Compound; Symmetry; System; Method; Theoretical E_gap [eV]
Pb4Cd2Te3Se3; C2; -; DFT-HSE06; 0.76
rhombohedral Co2Cu3Al2 intermetallic; R3m, #160; (11-20) slab, t_film = 6.5 Å; DFT-PBEsol; 0.00
monoclinic As2PTe3; Cm, #8; -; HSE12s; 0.00
silver aluminum telluride AgAlTe2; -; (010) film, approx. thickness: 9 Å, orientation: {110} (parent cubic basis), substitution: S for outermost Te; DFT-PBEsol; 1.45
cubic aluminum telluride AlTe; Fm-3m, #225; -; HSEsol; 0.00
trigonal InAl3PAs3; P3m1, #156; (11-20) slab, t_film = 10.1 Å; DFT-PBEsol; 1.28
tetragonal WRuNi2 intermetallic; I-4m2, #119; -; DFT-HSE06; 0.00
monoclinic NaAg3Al2B2S8; C2, #5; -; DFT-HSE06; 3.35
cubic lanthanum scandium aluminum oxide LaSc3Al4O12; Im-3m, #229; -; DFT-HSE06; 3.15
tetragonal scandium niobium silicide Sc2NbSi2; P4/mbm, #127; (1 0 1) slab, t_film = 13.0 Å; DFT-HSE06; 0.00
hexagonal radium oxide RaO; P63/mmc, #194; -; DFT-HSE06; 3.33
hexagonal Ti6CuGa2 intermetallic; P-62m, #189; -; DFT-PBEsol; 0.00